According to rev-vdW-DF2, BiMnSe<sub>3</sub> (C2/m) has a ΔE<sub>f</sub> of -0.30 eV per atom. According to r²SCAN, HfTi2VO8 (Pmmm) (+1.8% shear strain between [010] and [001]) has a largest atomic spin magnetic moment of 0.870 μ_B. At the vdW-DF-cx level, Fe<sub>5</sub>Co<sub>2</sub>PdNi<sub>2</sub> (P4/mmm) (under an applied pressure of 6 GPa) shows a calculated energy gap of 0.00 eV. According to rev-vdW-DF2, copper(I) gallium oxide (CuGaO<sub>2</sub>) (Cmc2<sub>1</sub>) ((001)-plane biaxial strain: +1.5%) has a maximum first-shell Ga–neighbour separation r<sub>max</sub> of 2.019 Å and a strain component in the direction normal to (001) of -1.910 %. At the GGA-PBE level, Pt2Si (I4/mmm) (at 2.5 GPa) shows a unit-cell parameter a of 3.953 Å, a lattice parameter c of 5.978 Å, a calculated density of 14.87 g/cm3, an average nearest-neighbor distance of 2.478 Å, a shortest Pt nearest-neighbour distance of 2.478 Å and a maximum first-shell Pt–neighbour separation r<sub>max</sub> of 2.989 Å. In the lab, Pt2Si (tetragonal, I4/mmm) at ambient pressure shows a = 3.93, c = 5.91 Å. In the lab, Pt2Si (α, ZrH2 type, I4/mmm) at ambient pressure shows a density of 15.196 g/cm³ (at 34 at.% Si, X-ray density). According to r2SCAN+rVV10, SrTiNi<sub>2</sub>Bi<sub>2</sub> (R3m) has a calculated energy gap of 0.00 eV. At the PBE+U level, CuZnV<sub>2</sub>O<sub>7</sub> (C2) shows a unit-cell parameter a of 7.821 Å, a cell length b of 8.220 Å, a lattice parameter c of 10.27 Å and a β (conventional cell) of 110.2 deg. At the AM05 level, Fe<sub>2</sub>AlB<sub>2</sub> (Cmmm) (remark: doubtful: it includes the strain energy of another functional's geometry) shows a ΔE<sub>f</sub> of -0.48 eV per atom. According to GGA-PBEsol, AlCe2O6Ti (P4/mmm) has a unit-cell parameter a of 5.402 Å, a lattice parameter c of 3.840 Å, a calculated density of 6.685 g/cm3 and an average nearest-neighbor distance of 2.048 Å. At the LDA level, La<sub>2</sub>FeAlO<sub>6</sub> (Fm-3m) shows a largest atomic spin magnetic moment of 0.861 μ_B. At the rev-vdW-DF2 level, WMo<sub>3</sub>Te<sub>8</sub> (Pm) shows a ΔE<sub>f</sub> of -0.17 eV per atom. At the MACE-MPA-0 (machine-learned potential) level, NbRh6Ge6 (P6/mmm) shows a softest optical mode frequency at q = 0 (negative if unstable) of -102.7 cm⁻¹. At the PET-OMat-S (machine-learned potential) level, RbOs<sub>2</sub>O<sub>6</sub> (Fd-3m) ((001)-plane biaxial strain: +1%) shows an E<sub>strained</sub> − E<sub>unstrained</sub> of 2.107 meV per atom and a ⟨σ<sub>∥</sub>⟩ (tension positive) of 2.201 GPa. According to r²SCAN, GeSi<sub>3</sub> (P-4m2) ((100)-plane biaxial strain: +3.6%) has an average volume per atom of 22.0 Å³ per atom. According to GGA-PBE, Li3GaAs2Mo2O14 (P-1) has a ΔE<sub>f</sub> of -1.81 eV per atom. At the r²SCAN level, Cs<sub>3</sub>Sr (Pm-3m) shows a bulk modulus of 3 GPa. At the GGA-PBEsol level, ScAl<sub>5</sub>N<sub>6</sub> (P3m1) shows a total (electronic + ionic) dielectric constant of 9.7. At the GGA-PBEsol level, BaTi<sub>2</sub>SnO<sub>6</sub> (P4/mmm) (remark: doubtful) shows an electron band mass of 0.61 m_0. At the r2SCAN+rVV10 level, BaSc<sub>2</sub>B<sub>2</sub>O<sub>7</sub> (R32) shows a ΔE<sub>f</sub> of -3.21 eV per atom. At the MACE-MPA-0 (machine-learned potential) level, Zr<sub>3</sub>Nb<sub>2</sub>O<sub>10</sub> (C2/m) shows a bulk modulus of 250 GPa. At the optB88-vdW level, WRuIrCo (Pmmm) (+1.5% uniaxial strain along [100], other dimensions held) shows a D(E) averaged from about 0.2 eV below to about 0.2 eV above E<sub>F</sub> of 0.556 states/eV per atom, an average Fermi velocity of 4.555 10⁵ m/s, an E<sub>strained</sub> − E<sub>unstrained</sub> of 4.698 meV per atom and a uniaxial stress σ (positive in tension) of 7.040 GPa. At the GGA-PBEsol level, WVO4 (Cmmm) shows a net magnetic moment μ of 0.34 μ_B/atom. According to GGA-PBE, an atomically thin sheet of InGaSSe (-1% equibiaxial in-plane strain) has a calculated energy gap of 1.34 eV. At the GGA-PBE level, CaTiO2S (P4/mmm) shows an average volume per atom of 15.0 Å³ per atom. According to GGA-PBE, InCu<sub>3</sub>O<sub>2</sub> (Pmma) has an average volume per atom of 16.2 Å³ per atom. At the r²SCAN level, Heusler Ru<sub>2</sub>TiSn (Fm-3m) (at the lattice parameters of Ru<sub>2</sub>FeSn) (remark: doubtful: the gap is so narrow that the bands may be crossed or inverted) shows a calculated minimum vertical band gap of 0.264 eV. According to r²SCAN, LaThW<sub>2</sub>B<sub>8</sub> (Amm2) (ε<sub>biax</sub> = +1.5% in the (001) plane, all other strains zero) has a D(E) averaged from about 0.4 eV below to about 0.4 eV above E<sub>F</sub> of 0.249 states/eV per atom, an E<sub>strained</sub> − E<sub>unstrained</sub> of 8.437 meV per atom and a ⟨σ<sub>∥</sub>⟩ (tension positive) of 7.450 GPa. At the r²SCAN level, Pb<sub>5</sub>C<sub>4</sub>Ge (R3m) (remark: doubtful: it includes the strain energy of another functional's geometry) shows a ΔE<sub>f</sub> of 1.25 eV per atom. At the PBE+D3(BJ) level, WMoSe<sub>4</sub> (P-6m2) (ε<sub>biax</sub> = +2.4% in the (0001) plane, all other strains zero) shows an average nearest-neighbor distance of 2.549 Å, a shortest W nearest-neighbour distance of 2.552 Å and a maximum first-shell W–neighbour separation r<sub>max</sub> of 2.552 Å. At the SevenNet-0 (machine-learned potential) level, KScZr<sub>2</sub>O<sub>6</sub> (Pmm2) shows a Voigt–Reuss–Hill shear modulus of 23.22 GPa and an E<sub>VRH</sub> of 64.89 GPa. At the GGA-PBEsol level, Ga<sub>4</sub>Al<sub>2</sub>P<sub>3</sub>Sb<sub>3</sub> (Pm) (at the lattice parameters of Ga<sub>4</sub>Al<sub>2</sub>P<sub>3</sub>As<sub>3</sub>) shows an average nearest-neighbor distance of 2.338 Å and a mean Sb-site bond distance (CN = 4) of 2.504 Å. At the GGA-PBEsol level, Y4Sc3InN8 (P2/m) (-2% uniaxial strain along [001]) (remark: doubtful: the gap is so narrow that the bands may be inverted) shows a hole conductivity effective mass (directional harmonic mean) of 0.389 m_0.